Simulation summary

Task: estimate the r2SCAN meta-GGA result for LiBSe₂ (No. 122).
Answer: K_0 59 GPa